DFT results

LDA gives Nb4VC2N3 in P3m1 an electronic density of states near the Fermi level (within about 0.4 eV) of 0.501 states/eV per atom.
optB88-vdW predicts that monoclinic SnPb4Se5S in #12 has an electronic density of states near the Fermi level (within about 0.4 eV) of 0.414 states/eV per atom.
LDA gives hexagonal SrNiCuSi in #187 an electronic density of states near the Fermi level (within about 0.4 eV) of 0.490 states/eV per atom.
mBEEF predicts that Ni_Nb (12-fold site) in orthorhombic Nb2B3 in #63 (Ni doping level: 12.5%) has an electronic density of states near the Fermi level (within about 0.4 eV) of 0.282 states/eV per atom.
HSE06 predicts that cubic ScHfCuGa in #216 has an electronic density of states near the Fermi level (within about 0.4 eV) of 0.423 states/eV per atom, a spin polarization near the Fermi level of -5.98 % and a largest atomic spin magnetic moment of 0.300 μ_B.
LDA gives tetragonal MgCdSSe in #123 an electronic density of states near the Fermi level (within about 0.4 eV) of 0.150 states/eV per atom.
WC predicts that hexagonal Ti3Rh2In3 in #189 has an electronic density of states near the Fermi level (within about 0.4 eV) of 0.685 states/eV per atom.
HSE06 gives monoclinic In6NSb2PAs2 in #8 an electronic density of states near the Fermi level (within about 0.4 eV) of 0.082 states/eV per atom.
TPSS gives trigonal Pd8Te7Cl in #164 (large pair separation) an electronic density of states near the Fermi level (within about 0.4 eV) of 0.536 states/eV per atom.
HSE06 predicts that Ta_Zr (site 3 of 3) in monoclinic Zr5Ru6Al in #12 (1 of 10 replaced) has an electronic density of states near the Fermi level (within about 0.4 eV) of 0.153 states/eV per atom.
OFR2 gives Ta_Nb^{×} in trigonal TaNbSi3C5 in #156 (40 atoms/cell) an electronic density of states near the Fermi level (within about 0.4 eV) of 0.320 states/eV per atom.
r²SCAN gives Sb_Te (next to 4 Ag and 2 Bi) in monoclinic Ag3BiTe4 in #12 (1 of 12 replaced) an electronic density of states near the Fermi level (within about 0.4 eV) of 0.419 states/eV per atom.
BEEF-vdW gives P_i^{×} in tetragonal Ca4GaP in #123 (24 atoms/cell) an electronic density of states near the Fermi level (within about 0.4 eV) of 0.427 states/eV per atom.
HSE06 gives a neutral Ga vacancy (site 2 of 3) in ZrCu6Ga6 in C2/m (26-atom cell) an electronic density of states near the Fermi level (within about 0.4 eV) of 0.261 states/eV per atom.
r²SCAN gives Mg4Ag4Bi3Sb in I4mm an electronic density of states near the Fermi level (within about 0.4 eV) of 0.169 states/eV per atom and an E_mix (ref. MgAgBi and MgAgSb, both P4/nmm) of 4.439 meV per atom.
GGA-PBEsol gives Rh15Ir2Pt19 in Cm (middle pair) an electronic density of states near the Fermi level (within about 0.4 eV) of 1.513 states/eV per atom and a pair interaction energy E_int (negative values indicate attraction) of -0.001 eV.
LDA predicts that monoclinic ScHfTe4 in #10 has an electronic density of states near the Fermi level (within about 0.4 eV) of 0.400 states/eV per atom.
GGA-PBEsol gives LaScAl4 in Pmma an electronic density of states near the Fermi level (within about 0.4 eV) of 0.569 states/eV per atom.
r²SCAN+SOC gives Si_Sn in monoclinic Ca3Pd4Sn2 in #12 (1 of 8 replaced) (remark: doubtful) an electronic density of states near the Fermi level (within about 0.4 eV) of 0.421 states/eV per atom.
HISS+SOC predicts that Vac_As^{×} in rhombohedral Ca2Rh3As in #166 (24 atoms/cell) has an electronic density of states near the Fermi level (within about 0.4 eV) of 0.356 states/eV per atom.
r²SCAN+D3(BJ)-ATM gives rhombohedral La6NbO12 in #148 an electronic density of states near the Fermi level (within about 0.4 eV) of 0.852 states/eV per atom.
rVV10 gives I substituting for Te (site 1 of 3) in Hf2TiSe3Te3 in P3m1 (1 in 12) an electronic density of states near the Fermi level (within about 0.4 eV) of 0.371 states/eV per atom.
N12 gives orthorhombic Ni5Ag3 in #65 an electronic density of states near the Fermi level (within about 0.4 eV) of 1.470 states/eV per atom, a spin polarization near the Fermi level of -37.50 % and a largest atomic spin magnetic moment of 0.409 μ_B.
TM predicts that N_O (next to 1 Ti) in tetragonal Sr3Ti2O6 in #139 (N doping level: 16.7%) has an electronic density of states near the Fermi level (within about 0.4 eV) of 0.270 states/eV per atom.
r²SCAN predicts that Ge_Cr in rock salt chromium nitride in #225 (1 of 16 replaced) (remark: not the ground state) has an electronic density of states near the Fermi level (within about 0.4 eV) of 0.169 states/eV per atom, a spin polarization near the Fermi level of 32.34 %, a total magnetization of the cell of 44.41 μ_B and a largest atomic spin magnetic moment of 2.670 μ_B.
LDA gives rhombohedral Mg4Ag3Ge in #166 an electronic density of states near the Fermi level (within about 0.4 eV) of 0.279 states/eV per atom.
r²SCAN+rVV10 gives orthorhombic CoPdNi10 in #44 an electronic density of states near the Fermi level (within about 0.4 eV) of 1.309 states/eV per atom, a spin polarization near the Fermi level of -77.06 % and a largest atomic spin magnetic moment of 2.062 μ_B.
HSE06 gives a neutral Sc vacancy in Sc3MnAl3Si2 in P31m (27-atom cell) (remark: not the ground state) an electronic density of states near the Fermi level (within about 0.4 eV) of 0.335 states/eV per atom, a spin polarization near the Fermi level of -18.20 % and a largest atomic spin magnetic moment of 3.683 μ_B.
optB88-vdW gives Vac_C^{×} in monoclinic Sn2Si5C in #6 (32 atoms/cell) an electronic density of states near the Fermi level (within about 0.4 eV) of 0.200 states/eV per atom.
r²SCAN+SOC gives As_Bi^{×} in tetragonal Pd5BiAs in #123 (28 atoms/cell) an electronic density of states near the Fermi level (within about 0.4 eV) of 0.507 states/eV per atom.
MS-PBEl predicts that L12 TaRh3 in Pm-3m has an electronic density of states near the Fermi level (within about 0.4 eV) of 0.501 states/eV per atom.
HSE06 gives Ga_Al (10-fold site) in orthorhombic PdAl2 in #62 (1 of 16 replaced) an electronic density of states near the Fermi level (within about 0.4 eV) of 0.171 states/eV per atom.